Simulation summary

## IrCoSi (iridium cobalt silicide) (space group Pm, no. 6)
DFT (PBEsol) results
mean distance between the iridium site and the 13 closest atoms: 2.640 Å